r2SCAN run on Sr₂MgNi₄Sn₃ [P4̄m2] finished: unscreened intraband plasma energy = 4.05 eV, minimum principal-axis bare plasma energy ħω_p,min = 3.38 eV, lowest plasmon energy = 12.51 eV, plasmonic figure of merit −ε′/ε″ at 633 nm = 0.46, αs (opaque sample) = 39 %, luminous transmittance of a 10 nm thick film = 39 %
r2SCAN run on V3Rh2Ir3 [Immm] finished: electronic density of states N(EF) with SO coupling = 0.77 per eV per atom, E_coh (SOC) = 5.93 eV atom⁻¹
r2SCAN run on ErPdSn [P6̄2m] finished: volume-normalised absorption cross-section of a small spherical particle in water over 400–700 nm = 15 μm²/μm³, volume-normalised absorption cross-section of a small spherical particle in water over 700–1350 nm = 3.0 μm²/μm³
r2SCAN+SOC run on C₁₈H₁₈FNO [P1̄] finished: spin-orbit-induced spin splitting in the valence band = 0.00 meV, VB spin-splitting coefficient α = 0.00 eV Å, magnitude of the conduction-band spin splitting = 0.00 meV, conduction band spin splitting parameter αc = 0.00 eV Å
r2SCAN+rVV10 shifted to the HSE06 gap run on Fr5ClF4 [C2/m] finished: photon energy at which the direct absorption coefficient reaches 1 μm⁻¹ = 6.03 eV, calculated absorption threshold measured from the band-gap energy = 0.16 eV, photon energy at which the direct absorption coefficient reaches 10 μm⁻¹ = 7.15 eV, 589 nm absorption coefficient due to k-conserving transitions = 0.00 per μm, theoretical maximum power conversion efficiency of a 0.5 μm thick solar cell from direct absorption = 0.0 %
r2SCAN+SOC run on Se₂S [P1] finished: spin-orbit-induced spin splitting in the valence band = 73 meV, magnitude of the conduction-band spin splitting = 50 meV, conduction band spin splitting parameter αc = 0.27 eV Å
r2SCAN run on Ba6PdAg [R-3] finished: volume = 54 Å^3/atom
r2SCAN+rVV10 run on La₈As₃PTe₄ [R3̄m] finished: electronic density of states N(EF) with SO coupling = 0.43 per eV per atom